Within DFT-LDA, substitutional vanadium on the zirconium site in C15 ZrMo2 (1 out of 8) is found to have a density of states within about 0.4 eV of the Fermi level of 0.708 states/eV per atom.